Formula  Functional  Enthalpy of formation [eV atom⁻¹]  measured
parakeldyshite (ZrNa₂Si₂O₇)  r2SCAN meta-GGA  -3.00  formation enthalpy -865.93 kcal/mol (298 K)